TASK on r2SCAN geometries predicts that crystalline germanium (Fd-3m) with 3.4×10²⁰ cm⁻³ of carbon impurities occupying 0.781% of the lattice sites (regularly spaced neutral dopants, constrained to the pristine r2SCAN cell, no SO coupling, CBM assigned to the L point) (remark: not checked against measurements) has a number of free charge carriers in the host bands per impurity atom of 0.00.

r²SCAN predicts that GaN:Si (P63mc, [Si] = 2.7×10²¹ cm⁻³, 6.25% of N sites) (periodically doped with neutral impurities, r2SCAN cell parameters from before doping, excluding SOC) (remark: not checked against measurements; one dopant per cell can't show mixed charge states) has a number of free charge carriers in the host bands per impurity atom of 0.00.

HSE06 on r2SCAN geometries gives Si3Ge (P-4m2) with C on 2.08% of the Si sites (7.5×10²⁰ cm⁻³) (ordered alloy, periodic array of neutral dopants, site beside 4 Si, at the undoped r2SCAN lattice, site symmetry -42m, no spin-orbit coupling) (remark: not checked against measurements; another form is close in energy, and other methods may prefer it) a number of free charge carriers in the host bands per impurity atom of 0.00 and a theoretical occupied–unoccupied gap of the doped cell on the sampled k-grid of 0.891 eV.

TASK on r2SCAN geometries predicts that β-Ga₂O₃ (C2/m) containing In_Ga defects at 6.3×10²⁰ cm⁻³ (1.67% of all Ga sites) (dopants: neutral and periodic, site neighbors: 6 O, lattice: undoped r2SCAN, SOC: off) (remark: not checked against measurements) has a number of free charge carriers in the host bands per impurity atom of 0.00.

r²SCAN gives R3m InGaZnO₄ with Al substituted for 4% of the Ga atoms (4.9×10²⁰ cm⁻³) (periodically doped crystal, Ga and Zn segregated by layer, neutral dopants, cell held at the pristine r2SCAN size and shape, no spin-orbit interaction) (remark: not checked against measurements) a number of free charge carriers in the host bands per impurity atom of 0.00.

TASK on r2SCAN geometries gives heavily doped SiGe (F-43m) with 1.56% substitution of Si by N ([N] = 3.7×10²⁰ cm⁻³) (ordered alloy, neutral dopants in a periodic supercell, undoped r2SCAN lattice parameters, without SOC) (remark: not checked against measurements; one dopant per cell can't show mixed charge states) a number of free charge carriers in the host bands per impurity atom of 0.00.

TASK on r2SCAN geometries predicts that β-Ga₂O₃ (C2/m) containing Ti_Ga defects at 9.5×10²⁰ cm⁻³ (2.5% of all Ga sites) (dopants: neutral and periodic, site neighbors: 6 O, lattice: undoped r2SCAN, SOC: off) (remark: not checked against measurements; one dopant per cell can't show mixed charge states) has a number of free charge carriers in the host bands per impurity atom of 0.00.

TASK on r2SCAN geometries gives silicon (space group Fd-3m) with a substitutional germanium concentration of 1.5×10²¹ atoms/cm³ (3.12 at.%) (periodically doped with neutral impurities, r2SCAN cell parameters from before doping, excluding SOC) (remark: not checked against measurements) a number of free charge carriers in the host bands per impurity atom of 0.00.